DFT results

We ran r2SCAN+D3(BJ) on the MgBa₂O₃(001) surface (#15) (12.5 Å slab) and found that its electron affinity is 1.08 eV.